First-principles data

| Crystal | Method | Remark | Result |
|---|---|---|---|
| crystalline Ta3Ru on amorphous HfSiO4 with 7 O/nm² between them | r²SCAN with HSE06 band edges | a learned potential made the glass; doubtful | EF − Ev at the interface 4.074 eV |
| Zr5Ge3 on an AlGaN2(0001) substrate | DFT (r2SCAN) | - | interface energy per unit area 1.04 J m⁻² |